We ran RPBE on rescaled r²SCAN geometries on an unsupported (112) film with a thickness of 0.67 nm, made of TaAs in I4$_1$md (6 atomic layers, unlike faces with the top one Ta-terminated) (remark: functionals differ widely on its moments) and found that its DOS at E$_F$ is 0.669 states/(eV atom). When nitrogen atoms inserted at random interstitial positions in NiSi$_2$ in Fm-3m (5.8 per 100 lattice sites) is calculated with PBEsol (remark: not fully relaxed), the DOS at E$_F$ is 0.26 states/(eV atom). When an unsupported (100) film with a thickness of 0.84 nm, made of PtSi in Pnma (12 atomic layers, both faces Si-terminated and cut 0.96 Å above the next Pt layer) is calculated with PBEsol + non-self-consistent spin-orbit coupling on rescaled r²SCAN geometries, the DOS at E$_F$ is 0.283 states/(eV atom). We ran r2SCAN on an unsupported (10-10) film with a thickness of 1.17 nm, made of Ru in P6$_3$/mmc (10 atomic layers, both faces Ru-terminated and cut 0.78 Å above the next layer, with 8.7 N atoms/nm² adsorbed in an ordered layer on the top face) (remark: magnetic here, unlike the bulk, perhaps spuriously; functionals differ widely on its moments) and found that its N(E$_F$) per atom of the conductor is 1.04 states/(eV atom). When an unsupported (100) film with a thickness of 1.9 nm, made of RuSi in Pm-3m (13 atomic layers, both faces Si-terminated) is calculated with RPBE on rescaled r²SCAN geometries, the DOS at E$_F$ is 0.428 states/(eV atom). We ran PBEsol on rescaled r²SCAN geometries on an unsupported (110) film with a thickness of 0.62 nm, made of CoSi in P2$_1$3 (12 atomic layers, both faces Si-terminated and cut 0.58 Å above the next Co/Si layer) (remark: functionals differ widely on its moments) and found that its DOS at E$_F$ is 0.754 states/(eV atom). We ran r²SCAN on PBEsol geometries on oxygen atoms inserted at random interstitial positions in Ir in Fm-3m (12.0 per 100 lattice sites) and found that its DOS at E$_F$ is 0.89 states/(eV atom). We ran RPBE on rescaled r²SCAN geometries on an unsupported (110) film with a thickness of 1.9 nm, made of RuAl in Pm-3m (9 atomic layers, with 7.9 F atoms/nm² adsorbed in an ordered layer on the top face) and found that its N(E$_F$) per atom of the conductor is 0.920 states/(eV atom). We ran r²SCAN on PBEsol geometries on Zr$_2$Si in the amorphous state (melt-quenched) (remark: a learned potential made the glass) and found that its DOS at E$_F$ is 0.72 states/(eV atom) and its energy above the I4/mcm crystal is 0.297 eV/atom. We ran PBEsol on Sc randomly substituted for Si in ScSi in Cmcm (6.2 per 100 lattice sites, or 12% of the Si sites) and found that its DOS at E$_F$ is 0.70 states/(eV atom). When randomly placed Ru atoms on Al sites in Ru2Al3 in I4/mmm (12.0 per 100 lattice sites, or 20% of the Al sites) is calculated with PBEsol (remark: run without spin, though such a defect may be magnetic; a cell changed shape, which a film might not allow), the DOS at E$_F$ is 0.62 states/(eV atom). When a free-standing 1.08 nm thick (111) film of RhSi in P213 (16 atomic layers, unlike faces with the top one Rh-terminated and cut 0.81 Å above the next Si layer) is calculated with r2SCAN, the DOS at E$_F$ is 0.512 states/(eV atom). We ran r2SCAN on an unsupported (001) film with a thickness of 1.02 nm, made of TiAl in P4/mmm (indices of the four-atom cell, 5 atomic layers, both faces Al-terminated) and found that its DOS at E$_F$ is 0.826 states/(eV atom). When a freestanding 0.64-nm-diameter nanowire oriented along the [001] direction of Ni$_2$Si in Pnma (21 atoms per repeat, as Ni14Si7) is calculated with PBEsol on rescaled r²SCAN geometries, the DOS at E$_F$ is 0.520 states/(eV atom). When an unsupported (101) film with a thickness of 1.19 nm, made of WSi$_2$ in I4/mmm (12 atomic layers, both faces Si-terminated and cut 0.99 Å above the next W layer) is calculated with RPBE on rescaled r²SCAN geometries, the DOS at E$_F$ is 0.466 states/(eV atom). We ran LDA on PBEsol geometries on antisite disorder in Al3Zr in Pm-3m (long-range order parameter 0.74, where 1 is ordered and 0 random) and found that its DOS at E$_F$ is 0.44 states/(eV atom) and its energy per atom relative to the perfect crystal is 0.123 eV atom⁻¹.